Compound & Space group & Functional & Formation energy [eV per atom] \\
\hline
ZrNbTi2Si4 & Pmmm & PET-OMat-S (machine-learned potential) & -0.47 \\